According to r2SCAN, monoclinic Sr₂SiS₄ (space group P2₁, monoclinic) has a density of 3.18 g/cm³ and a cohesive energy of 4.69 eV/atom. Measurements on Sr2SiS4 (monoclinic, P21/m) find a density of 3.23 g/cm³ (X-ray density).